Relaxed structures from a DFT study of Cl substituting for Si at the metastable form of the coincidence interface of C54 TiSi2(001) with N-terminated TiN(111)

They can include metastable forms and reference structures, such as a clean host or a free molecule. Learned potentials proposed many of the starting structures, and made any amorphous part.

A periodic cell (ClN76Si79Ti97), relaxed in r2SCAN with the first 59 atoms held:
253
Lattice="11.873 4.1324 0 2.3153 12.3972 0 0.2345 0.0124 21.0248" pbc="T T T"
Ti 6.356 7.856 17.347
Ti 3.435 8.077 17.347
Ti 5.11 10.427 17.323
Ti 6.681 12.847 17.29
Ti 1.513 0.639 17.364
Ti 5.979 2.877 17.383
Ti 3.102 3.053 17.412
Ti 10.534 5.026 17.408
Ti 7.616 5.262 17.356
Ti 4.733 5.464 17.391
Ti 12.098 7.407 17.391
Ti 9.21 7.651 17.359
Ti 10.799 10.035 17.421
Ti 7.928 10.238 17.39
Ti 2.23 10.663 17.45
Ti 9.538 12.677 17.424
Ti 11.206 15.053 17.409
Ti 1.791 5.681 17.458
Ti 12.423 12.433 17.457
N 4.486 2.087 18.432
N 7.726 6.929 18.438
N 1.609 2.26 18.488
N 6.113 4.529 18.548
N 10.602 6.675 18.456
N 1.984 7.333 18.47
N 6.452 9.472 18.51
N 5.291 12.108 18.544
N 3.703 9.65 18.623
N 10.833 11.763 18.592
N 7.948 11.984 18.611
N 9.711 14.342 18.601
N 14.264 16.41 18.648
N 9.004 4.4 18.669
N 12.093 9.033 18.698
N 9.258 9.31 18.657
N 12.606 14.183 18.709
N 4.814 7.095 19.03
N 3.217 4.712 19.062
Si 6.618 12.36 19.894
Si 4.128 8.533 19.989
Ti 9.077 11.016 20.009
Ti 4.155 11.219 19.973
Si 8.97 5.514 20.142
Si 1.839 1.852 20.22
Ti 4.311 2.91 20.194
Si 4.253 5.746 20.193
Ti 6.744 7.011 20.166
Ti 11.431 7.12 20.215
Si 9.136 8.355 20.225
Si 6.536 9.832 20.239
Si 9.004 14.188 20.235
Ti 11.276 15.274 20.156
Si 6.627 4.293 20.251
Si 11.645 4.557 20.297
Si 11.561 9.672 20.328
Si 11.361 12.067 20.288
Si 13.204 13.62 20.29
Si 1.997 4.238 20.426
Ti 1.834 7.019 20.368
Ti 2.797 9.069 1.204
Ti 7.591 9.061 1.241
Si 7.559 11.796 1.191
Ti 9.943 13.197 1.241
Ti 5.251 13.252 1.177
Ti 9.987 4.95 1.291
Ti 5.235 5.001 1.292
Si 5.196 7.716 1.307
Si 9.977 10.427 1.334
Si 5.207 10.569 1.267
Si 2.769 11.781 1.291
Si 12.348 14.675 1.348
Si 0.553 2.264 1.428
Si 5.271 2.266 1.361
Si 2.893 3.592 1.401
Si 7.569 3.553 1.357
Si 2.923 6.345 1.372
Si 7.688 6.368 1.368
Si 9.952 7.646 1.402
Ti 12.404 9.087 1.458
Si 12.285 11.763 1.511
Si 2.905 2.18 3.449
Si 5.214 3.582 3.437
Ti 5.225 9.128 3.402
Si 2.877 10.483 3.443
Si 7.645 10.485 3.363
Si 9.952 11.815 3.434
Si 5.153 11.856 3.351
Ti 7.581 13.202 3.362
Si 9.998 14.599 3.442
Ti 0.498 0.802 3.477
Si 9.959 3.577 3.499
Ti 2.862 4.983 3.493
Ti 7.622 4.952 3.49
Si 10.037 6.336 3.503
Si 5.284 6.391 3.455
Si 2.809 7.732 3.452
Si 7.603 7.69 3.461
Si 12.333 7.669 3.538
Ti 10.01 9.079 3.492
Ti 12.329 13.246 3.501
Si 12.404 10.482 3.569
Si 4.082 1.504 5.513
Ti 6.439 2.926 5.54
Si 6.454 8.447 5.531
Si 3.979 9.764 5.549
Si 8.76 9.797 5.537
Ti 6.4 11.177 5.45
Si 8.715 12.523 5.527
Ti 1.718 2.92 5.619
Si 4.101 4.291 5.57
Si 8.866 4.282 5.62
Si 6.383 5.61 5.621
Ti 4.043 7.064 5.59
Ti 11.142 11.165 5.624
Si 4.121 12.572 5.575
Si 11.13 13.899 5.638
Ti 13.53 15.281 5.638
Si 1.653 5.617 5.666
Si 11.192 5.619 5.671
Ti 8.805 7.011 5.657
Si 1.725 8.434 5.652
Si 11.187 8.422 5.68
Si 9.17 13.83 7.463
Si 1.749 1.473 7.632
Si 3.964 5.587 7.626
Si 8.475 8.534 7.645
Si 6.414 9.88 7.588
Ti 4.032 2.916 7.684
Ti 6.375 7.053 7.685
Si 11.375 9.775 7.749
Ti 4.108 11.143 7.681
Ti 8.822 11.132 7.706
Si 6.451 4.261 7.833
Si 11.373 4.276 7.818
Si 8.824 5.518 7.82
Ti 1.715 6.986 7.785
Ti 11.185 7.043 7.829
Si 4.204 8.449 7.768
Si 11.188 12.468 7.841
Si 13.395 13.9 7.834
Ti 11.168 15.296 7.807
Si 1.659 4.23 7.929
Cl 7.324 13.264 8.745
Si 9.768 9.161 9.437
Si 8.022 6.926 9.535
Si 3.148 9.612 9.516
Si 5.653 8.039 9.823
Si 5.465 10.853 9.813
Ti 1.376 0.511 9.904
Ti 4.963 5.426 9.898
Ti 10.379 5.042 10.032
Ti 12.478 12.518 10.038
Ti 6.014 2.847 10.065
Si 3.172 3.124 10.082
Si 1.765 5.774 10.114
Si 9.509 11.641 10.068
Si 12.06 7.434 10.16
Si 11.192 15.065 10.291
N 6.167 9.49 10.758
N 1.649 2.435 10.937
N 3.158 4.761 10.919
N 4.89 7.108 11.115
N 12.35 9.008 11.069
N 10.908 11.716 11.144
N 5.186 12.066 11.084
N 4.407 2.253 11.177
N 11.822 4.122 11.162
N 8.993 4.22 11.24
N 6.118 4.487 11.182
N 10.741 6.713 11.207
N 7.787 6.924 11.232
N 1.891 7.241 11.194
N 9.413 9.29 11.17
N 3.472 9.68 11.24
N 8.203 11.891 11.227
N 12.448 14.132 11.233
N 9.758 14.355 11.183
Ti 7.89 8.591 12.336
Ti 6.616 11.212 12.31
Ti 8.177 13.576 12.341
Ti 3.048 1.35 12.354
Ti 7.474 3.642 12.44
Ti 9.157 5.968 12.388
Ti 6.259 6.141 12.381
Ti 3.323 6.441 12.373
Ti 10.718 8.352 12.42
Ti 4.907 8.784 12.392
Ti 2.016 8.983 12.399
Ti 12.259 10.743 12.443
Ti 3.627 11.39 12.353
Ti 12.757 15.746 12.446
Ti 4.614 3.824 12.49
Ti 1.753 4.022 12.515
Ti 12.019 5.726 12.482
Ti 9.483 10.935 12.504
Ti 10.982 13.367 12.491
N 1.524 0.658 13.63
N 5.992 2.854 13.648
N 4.724 5.486 13.641
N 9.22 7.645 13.625
N 6.342 7.857 13.59
N 3.433 8.055 13.635
N 7.931 10.228 13.614
N 5.072 10.442 13.58
N 6.694 12.843 13.602
N 3.111 3.048 13.651
N 10.518 5.029 13.664
N 7.64 5.26 13.668
N 1.844 5.676 13.658
N 12.126 7.426 13.663
N 10.839 10.005 13.706
N 2.197 10.643 13.671
N 12.417 12.399 13.674
N 9.548 12.642 13.691
N 11.196 15.034 13.701
Ti 8.061 11.9 14.836
Ti 5.173 12.093 14.823
Ti 4.482 2.152 14.865
Ti 1.626 2.347 14.9
Ti 9.018 4.301 14.904
Ti 6.112 4.527 14.931
Ti 3.241 4.742 14.92
Ti 10.629 6.702 14.898
Ti 7.71 6.916 14.85
Ti 4.846 7.102 14.861
Ti 1.959 7.3 14.93
Ti 12.221 9.082 14.921
Ti 9.331 9.31 14.887
Ti 6.455 9.507 14.867
Ti 3.575 9.716 14.874
Ti 12.58 14.061 14.937
Ti 9.685 14.316 14.922
Ti 14.196 16.459 14.923
Ti 10.956 11.685 14.97
N 2.994 1.399 16.101
N 7.509 3.578 16.146
N 12.006 5.738 16.137
N 9.125 5.973 16.135
N 6.211 6.183 16.136
N 10.72 8.382 16.149
N 7.823 8.576 16.106
N 4.96 8.768 16.09
N 6.573 11.169 16.069
N 3.707 11.37 16.139
N 8.182 13.59 16.108
N 4.601 3.805 16.153
N 1.736 4.016 16.163
N 3.337 6.388 16.174
N 2.072 8.992 16.167
N 12.327 10.749 16.202
N 9.424 10.984 16.173
N 11.058 13.375 16.179
N 12.71 15.738 16.173

A slab (ClN76Si79Ti97, net moment 0.7 μB), relaxed in r2SCAN with the first 59 atoms held:
253
Lattice="11.873 4.1324 0 2.3153 12.3972 0 0 0 33.23" pbc="T T F"
Ti 6.681 12.847 12.448
Ti 1.513 0.639 12.522
Ti 5.979 2.877 12.541
Ti 7.616 5.262 12.514
Ti 4.733 5.464 12.549
Ti 12.098 7.407 12.549
Ti 9.21 7.651 12.517
Ti 6.356 7.856 12.505
Ti 3.435 8.077 12.505
Ti 7.928 10.238 12.548
Ti 5.11 10.427 12.481
Ti 3.102 3.053 12.57
Ti 10.534 5.026 12.566
Ti 1.791 5.681 12.616
Ti 10.799 10.035 12.579
Ti 2.23 10.663 12.608
Ti 12.423 12.433 12.615
Ti 9.538 12.677 12.582
Ti 11.206 15.053 12.567
N 4.486 2.087 13.59
N 1.609 2.26 13.645
N 10.602 6.675 13.614
N 7.726 6.929 13.596
N 1.984 7.333 13.628
N 6.113 4.529 13.705
N 6.452 9.472 13.668
N 5.291 12.108 13.702
N 9.004 4.4 13.827
N 9.258 9.31 13.815
N 3.703 9.65 13.781
N 10.833 11.763 13.75
N 7.948 11.984 13.769
N 2.391 12.278 13.806
N 9.711 14.342 13.759
N 12.093 9.033 13.856
N 12.606 14.183 13.867
N 3.217 4.712 14.22
N 4.814 7.095 14.188
Si 4.128 8.533 15.147
Ti 4.155 11.219 15.131
Si 6.618 12.36 15.052
Ti 9.077 11.016 15.167
Si 8.97 5.514 15.3
Ti 6.744 7.011 15.324
Ti 11.276 15.274 15.314
Si 1.839 1.852 15.378
Ti 4.311 2.91 15.352
Si 6.627 4.293 15.409
Si 4.253 5.746 15.351
Ti 11.431 7.12 15.373
Si 9.136 8.355 15.383
Si 6.536 9.832 15.397
Si 11.361 12.067 15.446
Si 13.204 13.62 15.448
Si 9.004 14.188 15.393
Si 11.645 4.557 15.455
Ti 1.834 7.019 15.526
Si 11.561 9.672 15.485
Si 1.997 4.238 15.583
N 4.492 2.131 6.512
N 1.606 2.35 6.519
N 8.991 4.295 6.523
N 6.107 4.515 6.523
N 3.222 4.738 6.53
N 10.604 6.695 6.522
N 7.722 6.906 6.512
N 4.834 7.121 6.518
N 1.954 7.342 6.542
N 12.217 9.093 6.538
N 9.342 9.304 6.518
N 6.456 9.517 6.503
N 3.566 9.732 6.517
N 10.96 11.694 6.539
N 8.079 11.915 6.509
N 5.188 12.133 6.5
N 2.307 12.348 6.519
N 12.568 14.083 6.536
N 9.697 14.304 6.526
Ti 2.987 1.401 7.331
Ti 11.981 5.747 7.349
Ti 9.1 5.964 7.343
Ti 6.218 6.186 7.342
Ti 7.836 8.576 7.332
Ti 4.951 8.792 7.333
Ti 9.45 10.969 7.347
Ti 6.569 11.188 7.317
Ti 3.688 11.401 7.332
Ti 8.185 13.583 7.337
Ti 7.484 3.575 7.351
Ti 4.6 3.794 7.351
Ti 1.721 4.011 7.361
Ti 3.334 6.402 7.363
Ti 10.717 8.356 7.354
Ti 2.071 9.008 7.37
Ti 12.329 10.752 7.383
Ti 11.067 13.358 7.368
Ti 12.682 15.75 7.355
N 1.493 0.676 8.874
N 5.998 2.849 8.876
N 3.106 3.077 8.881
N 10.495 5.024 8.886
N 7.62 5.236 8.879
N 4.72 5.457 8.894
N 1.838 5.677 8.906
N 12.101 7.426 8.886
N 9.222 7.636 8.881
N 6.335 7.842 8.867
N 3.453 8.063 8.886
N 10.834 10.031 8.91
N 7.962 10.245 8.867
N 5.07 10.464 8.857
N 2.19 10.673 8.89
N 12.447 12.419 8.912
N 9.58 12.639 8.891
N 6.693 12.862 8.865
N 11.199 15.027 8.9
Ti 4.495 2.157 10.019
Ti 1.605 2.348 10.042
Ti 9 4.295 10.035
Ti 10.61 6.686 10.038
Ti 7.711 6.892 10.023
Ti 4.83 7.116 10.024
Ti 9.338 9.3 10.03
Ti 6.451 9.513 10.017
Ti 3.571 9.724 10.036
Ti 8.079 11.912 10.008
Ti 5.183 12.124 9.985
Ti 9.697 14.315 10.037
Ti 6.108 4.52 10.07
Ti 3.227 4.74 10.069
Ti 1.955 7.326 10.095
Ti 12.222 9.089 10.064
Ti 10.96 11.697 10.091
Ti 2.311 12.333 10.059
Ti 12.584 14.076 10.069
N 6.578 11.177 11.229
N 2.993 1.411 11.26
N 7.504 3.576 11.299
N 4.599 3.806 11.309
N 1.728 4.014 11.32
N 12.001 5.738 11.29
N 9.12 5.966 11.294
N 6.207 6.178 11.291
N 3.331 6.391 11.327
N 10.719 8.375 11.299
N 7.827 8.576 11.267
N 4.96 8.772 11.255
N 2.068 9.005 11.328
N 9.433 10.984 11.322
N 3.706 11.385 11.295
N 11.063 13.375 11.332
N 8.192 13.595 11.264
N 12.706 15.745 11.328
N 12.322 10.753 11.353
Ti 3.024 9.059 17.377
Ti 7.816 9.076 17.44
Si 7.787 11.804 17.422
Ti 10.165 13.195 17.433
Ti 5.478 13.254 17.383
Si 7.788 3.543 17.538
Ti 5.464 4.995 17.486
Ti 10.212 4.963 17.456
Si 5.427 7.716 17.496
Si 10.207 10.427 17.538
Si 5.452 10.578 17.472
Si 3.007 11.789 17.463
Si 12.567 14.681 17.516
Si 5.499 2.245 17.582
Si 0.792 2.273 17.625
Si 3.12 3.592 17.601
Si 3.15 6.328 17.562
Si 7.914 6.385 17.556
Si 10.183 7.679 17.582
Ti 12.629 9.084 17.652
Si 12.509 11.747 17.692
Si 10.136 3.612 19.631
Si 10.225 6.357 19.646
Si 3.058 7.719 19.627
Ti 5.458 9.12 19.603
Si 3.143 10.463 19.564
Si 7.87 10.495 19.603
Si 10.149 11.809 19.635
Si 5.389 11.85 19.594
Ti 7.798 13.198 19.648
Si 10.207 14.587 19.635
Ti 0.704 0.799 19.655
Si 3.105 2.199 19.654
Si 5.436 3.576 19.664
Ti 3.105 4.977 19.711
Ti 7.827 4.955 19.664
Si 5.51 6.387 19.651
Si 7.82 7.705 19.658
Ti 10.226 9.083 19.712
Ti 12.572 13.247 19.658
Si 0.686 3.542 19.76
Si 12.636 10.476 19.761
Ti 13.742 15.252 21.627
Ti 6.615 11.158 21.749
Si 4.248 1.516 21.772
Ti 6.675 2.884 21.772
Si 4.316 4.279 21.818
Si 9.059 4.263 21.789
Si 6.682 5.639 21.839
Si 11.362 5.744 21.779
Ti 4.278 7.048 21.791
Ti 9.018 7.006 21.831
Si 1.933 8.411 21.78
Si 6.678 8.431 21.754
Si 4.229 9.77 21.767
Si 8.972 9.75 21.838
Ti 11.362 11.143 21.813
Si 9.045 12.535 21.817
Si 4.278 12.556 21.772
Si 11.324 13.848 21.792
Ti 1.927 2.901 21.876
Si 1.893 5.622 21.875
Si 11.408 8.432 21.916
Si 11.444 4.274 23.607
Si 13.709 14.021 23.813
Si 6.761 4.348 23.901
Si 4.351 5.652 23.869
Si 8.897 8.433 23.913
Si 4.472 8.514 23.904
Si 6.668 9.694 23.928
Ti 4.352 11.181 23.93
Si 11.566 12.447 23.933
Si 6.72 12.627 23.903
Si 8.85 13.89 23.921
Ti 11.459 15.226 23.922
Si 1.85 1.431 23.996
Ti 4.354 2.888 23.971
Ti 6.62 7.045 23.975
Ti 1.977 7.115 23.981
Si 11.54 9.781 23.989
Ti 9.056 11.107 24.032
Si 1.808 4.327 24.066
Ti 11.321 7.031 24.152
Si 9.681 5.128 25.007
Si 10.152 9.161 25.718
Si 3.197 9.473 25.666
Si 10.032 12.881 25.684
Si 2.915 5.733 25.826
Si 6.896 11.187 25.776
Ti 2.55 12.165 25.892
Ti 7.404 3.022 25.965
Ti 5.423 4.962 25.996
Ti 12.521 13.519 25.994
Ti 5.428 13.181 26.082
Si 0.978 2.254 26.166
Si 3.065 3.429 26.236
Cl 6.587 6.956 26.491
Si 5.074 2.335 26.56
Si 9.738 3.485 26.714

A slab (N76Si80Ti97), relaxed in r2SCAN with the first 59 atoms held:
253
Lattice="11.873 4.1324 0 2.3153 12.3972 0 0 0 33.23" pbc="T T F"
Ti 6.681 12.847 12.448
Ti 1.513 0.639 12.522
Ti 5.979 2.877 12.541
Ti 7.616 5.262 12.514
Ti 4.733 5.464 12.549
Ti 12.098 7.407 12.549
Ti 9.21 7.651 12.517
Ti 6.356 7.856 12.505
Ti 3.435 8.077 12.505
Ti 7.928 10.238 12.548
Ti 5.11 10.427 12.481
Ti 3.102 3.053 12.57
Ti 10.534 5.026 12.566
Ti 1.791 5.681 12.616
Ti 10.799 10.035 12.579
Ti 2.23 10.663 12.608
Ti 12.423 12.433 12.615
Ti 9.538 12.677 12.582
Ti 11.206 15.053 12.567
N 4.486 2.087 13.59
N 1.609 2.26 13.645
N 10.602 6.675 13.614
N 7.726 6.929 13.596
N 1.984 7.333 13.628
N 6.113 4.529 13.705
N 6.452 9.472 13.668
N 5.291 12.108 13.702
N 9.004 4.4 13.827
N 9.258 9.31 13.815
N 3.703 9.65 13.781
N 10.833 11.763 13.75
N 7.948 11.984 13.769
N 2.391 12.278 13.806
N 9.711 14.342 13.759
N 12.093 9.033 13.856
N 12.606 14.183 13.867
N 3.217 4.712 14.22
N 4.814 7.095 14.188
Si 4.128 8.533 15.147
Ti 4.155 11.219 15.131
Si 6.618 12.36 15.052
Ti 9.077 11.016 15.167
Si 8.97 5.514 15.3
Ti 6.744 7.011 15.324
Ti 11.276 15.274 15.314
Si 1.839 1.852 15.378
Ti 4.311 2.91 15.352
Si 6.627 4.293 15.409
Si 4.253 5.746 15.351
Ti 11.431 7.12 15.373
Si 9.136 8.355 15.383
Si 6.536 9.832 15.397
Si 11.361 12.067 15.446
Si 13.204 13.62 15.448
Si 9.004 14.188 15.393
Si 11.645 4.557 15.455
Ti 1.834 7.019 15.526
Si 11.561 9.672 15.485
Si 1.997 4.238 15.583
N 4.492 2.131 6.512
N 1.606 2.35 6.519
N 8.991 4.295 6.523
N 6.107 4.515 6.523
N 3.222 4.738 6.53
N 10.604 6.694 6.522
N 7.722 6.906 6.512
N 4.834 7.121 6.518
N 1.954 7.342 6.543
N 12.217 9.093 6.538
N 9.342 9.304 6.518
N 6.456 9.516 6.503
N 3.566 9.732 6.517
N 10.96 11.694 6.539
N 8.079 11.915 6.509
N 5.188 12.133 6.5
N 2.307 12.348 6.519
N 12.568 14.083 6.536
N 9.697 14.304 6.526
Ti 2.987 1.401 7.331
Ti 11.981 5.747 7.349
Ti 9.1 5.964 7.343
Ti 6.218 6.186 7.342
Ti 7.836 8.576 7.332
Ti 4.951 8.792 7.333
Ti 9.45 10.969 7.347
Ti 6.569 11.188 7.317
Ti 3.688 11.401 7.332
Ti 8.185 13.583 7.337
Ti 7.484 3.575 7.351
Ti 4.6 3.794 7.351
Ti 1.721 4.011 7.361
Ti 3.334 6.402 7.363
Ti 10.717 8.356 7.354
Ti 2.071 9.008 7.37
Ti 12.33 10.751 7.383
Ti 11.067 13.358 7.368
Ti 12.682 15.75 7.355
N 1.493 0.676 8.874
N 5.998 2.849 8.875
N 3.106 3.077 8.881
N 10.494 5.024 8.886
N 7.62 5.236 8.879
N 4.72 5.457 8.894
N 1.838 5.677 8.906
N 12.101 7.426 8.885
N 9.222 7.636 8.881
N 6.335 7.842 8.867
N 3.453 8.062 8.886
N 10.834 10.031 8.91
N 7.962 10.245 8.867
N 5.07 10.464 8.857
N 2.19 10.673 8.89
N 12.447 12.419 8.912
N 9.579 12.639 8.891
N 6.693 12.862 8.865
N 11.199 15.027 8.9
Ti 4.495 2.157 10.019
Ti 1.605 2.349 10.042
Ti 9 4.295 10.035
Ti 10.61 6.686 10.037
Ti 7.711 6.893 10.024
Ti 4.831 7.116 10.023
Ti 9.339 9.3 10.03
Ti 6.451 9.513 10.017
Ti 3.571 9.724 10.036
Ti 8.08 11.912 10.008
Ti 5.183 12.124 9.985
Ti 9.697 14.315 10.037
Ti 6.108 4.52 10.07
Ti 3.227 4.74 10.069
Ti 1.956 7.326 10.096
Ti 12.222 9.089 10.065
Ti 10.96 11.697 10.091
Ti 2.311 12.333 10.059
Ti 12.584 14.076 10.068
N 6.577 11.177 11.228
N 2.992 1.411 11.26
N 7.504 3.576 11.299
N 4.599 3.806 11.309
N 1.728 4.014 11.32
N 12.001 5.738 11.29
N 9.12 5.966 11.294
N 6.207 6.178 11.291
N 3.331 6.391 11.328
N 10.718 8.375 11.298
N 7.827 8.576 11.267
N 4.96 8.772 11.256
N 2.068 9.005 11.328
N 9.433 10.984 11.322
N 3.706 11.385 11.295
N 11.063 13.375 11.332
N 8.192 13.595 11.263
N 12.706 15.745 11.328
N 12.323 10.753 11.353
Ti 3.026 9.07 17.394
Ti 7.818 9.072 17.439
Si 7.784 11.799 17.416
Ti 10.166 13.197 17.432
Ti 5.476 13.251 17.374
Si 7.782 3.542 17.54
Ti 5.462 4.993 17.483
Ti 10.215 4.952 17.47
Si 7.914 6.378 17.547
Si 5.431 7.714 17.498
Si 10.203 10.431 17.526
Si 5.445 10.574 17.47
Si 2.998 11.774 17.474
Si 12.57 14.675 17.526
Si 5.501 2.246 17.578
Si 0.791 2.272 17.619
Si 3.122 3.596 17.595
Si 3.152 6.336 17.56
Si 10.189 7.666 17.583
Ti 12.63 9.089 17.646
Si 12.512 11.761 17.691
Ti 0.731 0.787 19.645
Si 3.116 2.194 19.635
Si 5.517 6.381 19.644
Si 3.046 7.727 19.628
Si 7.838 7.697 19.645
Ti 5.442 9.121 19.596
Si 3.101 10.478 19.637
Si 7.87 10.487 19.595
Si 5.399 11.849 19.582
Si 10.138 11.808 19.628
Ti 7.801 13.197 19.637
Si 10.209 14.586 19.637
Si 0.697 3.561 19.741
Si 5.43 3.571 19.662
Si 10.189 3.581 19.67
Ti 7.837 4.95 19.66
Ti 3.104 4.981 19.704
Si 10.224 6.33 19.664
Ti 10.219 9.091 19.687
Si 12.631 10.491 19.746
Ti 12.555 13.248 19.673
Si 4.256 1.521 21.749
Si 8.918 4.091 21.723
Si 11.546 5.855 21.694
Si 6.686 8.419 21.707
Ti 6.624 11.153 21.733
Ti 1.959 2.929 21.84
Ti 6.649 2.866 21.784
Si 4.319 4.303 21.827
Si 6.66 5.605 21.823
Ti 4.276 7.042 21.779
Ti 9.038 6.977 21.829
Si 1.934 8.452 21.788
Si 8.969 9.73 21.845
Si 4.246 9.751 21.776
Ti 11.354 11.159 21.795
Si 4.298 12.528 21.761
Si 9.034 12.535 21.813
Si 11.319 13.837 21.828
Ti 13.749 15.377 21.818
Si 1.897 5.642 21.862
Si 11.393 8.485 21.868
Si 10.22 4.962 23.395
Si 13.677 13.969 23.842
Si 1.823 1.401 23.86
Ti 4.318 2.874 23.948
Si 4.322 5.701 23.915
Ti 6.581 7.041 23.863
Si 8.848 8.37 23.935
Si 4.465 8.462 23.927
Si 6.678 9.651 23.888
Ti 4.468 11.112 23.907
Si 11.509 12.437 23.923
Si 6.737 12.639 23.876
Si 8.869 13.934 23.944
Si 1.755 4.312 24.001
Si 6.709 4.287 23.997
Ti 1.929 7.109 23.971
Si 11.512 9.8 23.952
Ti 9.038 11.093 24.034
Ti 11.36 15.157 24.037
Ti 11.32 7.12 24.074
Ti 14.093 16.258 25.192
Si 9.457 4.951 25.671
Si 10.17 9.098 25.688
Si 3.231 9.493 25.665
Si 6.932 11.19 25.73
Si 10.018 12.903 25.707
Si 2.784 5.619 25.799
Si 7.371 5.818 25.939
Si 0.836 2.09 26.019
Ti 5.265 13.014 25.975
Ti 12.601 13.273 26.014
Ti 5.157 4.688 26.076
Ti 7.424 3.067 26.201
Si 2.958 3.245 26.22
Si 4.997 2.123 26.486
Si 12.214 15.498 26.875
